ordered Mg0.5Cd0.25Zn0.25O in Pm was studied in SevenNet-l3i5 (machine-learned potential), where its energy of formation equals -1.90 eV per atom. IrPtSi2 in P21/m was studied in DFT-LDA (remark: doubtful: it includes the strain energy of another functional's geometry), where its energy of formation equals -0.77 eV per atom. Within DFT (PBE), MoOS in P4/nmm (remark: doubtful: it includes the strain energy of another functional's geometry) is found to have an energy of formation of -0.80 eV per atom. Within r2SCAN+D3(BJ), WTiMoS6 in P3m1 is found to have an energy of formation of -1.14 eV per atom. Within DFT (PBEsol), Hg2MgTe3 in I-4m2 is found to have an energy of formation of -0.38 eV per atom. C2PdRb2 in P-3m1 was studied in PET-OMat-S (machine-learned potential), where its energy of formation equals -0.03 eV per atom. Within r2SCAN meta-GGA, a two-dimensional crystal of Se4SnTi in P2/m (1 layer thick) (remark: doubtful: it includes the strain energy of another functional's geometry) is found to have an energy of formation of -0.78 eV per atom. Cl4Cs6O in R-3c was studied in DFT (PBEsol), where its energy of formation equals -1.78 eV per atom.